Computed values

Formula; Space group; Theory; Néel temperature [K]; Mean-field critical temperature [K]; Curie–Weiss θ [K]; Spin wave (SW) bandwidth WSW [meV]; Maximum magnon velocity [km s⁻¹]; Minimum spin-wave velocity [km s⁻¹]
NiSeO2; P1; r2SCAN+U; 28; 110; -124; 24; 8.2; 1.9